Simulation summary

isolated slab with 8 metal-atom layers built from bulk ferroelectric Pca21 Hf₀.₅Zr₀.₅O₂ in the (011) orientation, P ∥ c, alternating Hf/Zr planes, ε_biaxial = +1.5%, clean
functional: r²SCAN+rVV10
remark: the same calculation in HSE06 missed its lab check; it may have no barrier to the lower form; only metastable; the k-mesh can miss a band edge
ionisation energy (from the bulk band edge, polarization's positive face): 5.62 eV
ionisation energy (from the bulk band edge, polarization's negative face): 7.26 eV

isolated slab with 6 metal-atom layers built from bulk ferroelectric Pca21 ZrO₂ in the (101) orientation, polar along c, each face carrying 3 H₂O per 37 Å² cell, with 1 H⁺ fewer on the positive face and 1 more on the negative face
functional: one-shot HSE06 on r²SCAN+rVV10 orbitals and geometries
remark: this method missed its lab check; sensitive to the arrangement of H; the k-mesh can miss a band edge
ionisation energy (from the bulk band edge, polarization's positive face): 6.19 eV